Crystal	Symmetry	System	Functional	Remark	Result
intermetallic La2Ni3Ga5	Ibam	-	DFT-r2SCAN	the magnetic order is undecided	largest atomic moment 0.25 μB; magnetisation 0.02 T; size of the spin polarisation at Fermi level 5 %; lead of parallel spins over the best other order 0.0 meV per magnetic atom
tungsten molybdenum oxide (WMo2O6)	P42/mnm	(110)-oriented surface	r²SCAN+U+rVV10	-	surface energy 1.65 J/m²
intermetallic La27MnIr17	P1	-	DFT-r2SCAN	-	density 9.68 g/cm³; energy above competing phases 38 meV/atom; cohesive energy 5.80 eV/atom; states at Fermi level 0.76 per eV per atom
stannite CuZn2InS4(101)	-	-	DFT-r2SCAN	-	surface energy 0.60 J/m²